Calculated properties

| crystal | symmetry | system | functional | remark | result |
|---|---|---|---|---|---|
| intermetallic Au3Ag2Sn2 | C2/m | Mg_Ag, 1/8 substitution | DFT-PBEsol | - | mean density of states in a window of roughly ±0.4 eV centred on E_F 0.307 states/eV per atom |
| gold indium tin antimonide (Au4In3Sn2Sb) | P3m1 | - | MS-B86bl | - | mean density of states in a window of roughly ±0.4 eV centred on E_F 0.375 states/eV per atom |
| intermetallic CoIn6 | P4/mmm | neutral V_In (site 3 of 3), simulation box of 28 atoms | DFT (LDA) | - | mean density of states in a window of roughly ±0.4 eV centred on E_F 0.595 states/eV per atom |
| Ag2MnAlS4 | I-4 | - | DFT (LDA) | doubtful: the average over energy may be far from the value at the Fermi level itself, and can even change the other way | mean density of states in a window of roughly ±0.4 eV centred on E_F 0.333 states/eV per atom |
| intermetallic ScCoZn | P31m | neutral V_Sc, simulation box of 27 atoms | DFT-HSE06 | - | mean density of states in a window of roughly ±0.4 eV centred on E_F 0.402 states/eV per atom; DOS spin polarization near E_F -0.17 %; net spin magnetization integrated over the cell 11.31 μ_B; maximum site-projected spin moment 1.992 μ_B |
| güggenite (MgCu2O3) | - | - | BEEF-vdW | - | mean density of states in a window of roughly ±0.4 eV centred on E_F 0.361 states/eV per atom |
| TbCo3B2 | P6/mmm | neutral Co vacancy, 36-atom cell | DFT-PBEsol | - | mean density of states in a window of roughly ±0.4 eV centred on E_F 1.377 states/eV per atom; DOS spin polarization near E_F -64.15 %; net spin magnetization integrated over the cell 37.8 μ_B; maximum site-projected spin moment 5.985 μ_B |
| hafnium palladium nickel silicide (Hf3PdNiSi3) | Amm2 | neutral Si_Pd, simulation box of 48 atoms | r2SCAN+SOC | - | mean density of states in a window of roughly ±0.4 eV centred on E_F 0.396 states/eV per atom |
| intermetallic Ni2InSn | Pmm2 | neutral V_Sn (site 3 of 3), simulation box of 24 atoms | DFT-HSE06 | - | mean density of states in a window of roughly ±0.4 eV centred on E_F 0.410 states/eV per atom |
| sodium cadmium arsenide (NaCd4As3) | R-3m | Al_Cd (3-fold site), 1/16 substitution | r2SCAN+SOC | - | mean density of states in a window of roughly ±0.4 eV centred on E_F 0.135 states/eV per atom |
| barium gallium silicide (Ba2Ga3Si) | Fmmm | - | optB88-vdW | - | mean density of states in a window of roughly ±0.4 eV centred on E_F 0.491 states/eV per atom |
| Cu2C3S3 | P-1 | Pt_Cu (site 3 of 3), 1/8 substitution | DFT-PBEsol | - | mean density of states in a window of roughly ±0.4 eV centred on E_F 0.244 states/eV per atom |
| intermetallic Ti2CuSn | P4/mmm | Pd_Cu, 1/8 substitution | DFT-HSE06 | - | mean density of states in a window of roughly ±0.4 eV centred on E_F 0.734 states/eV per atom |
| Si4GeSn3 | Cmm2 | neutral V_Sn (next to 2 Si and 2 Sn), simulation box of 32 atoms | DFT-HSE06 | - | mean density of states in a window of roughly ±0.4 eV centred on E_F 0.172 states/eV per atom |
| LaIr2Al3 | P6/mmm | - | HSEsol | - | mean density of states in a window of roughly ±0.4 eV centred on E_F 0.369 states/eV per atom |
| intermetallic Mg3ZrCu4 | R-3m | Mo_Zr, 1/4 substitution | DFT-HSE06 | - | mean density of states in a window of roughly ±0.4 eV centred on E_F 0.349 states/eV per atom |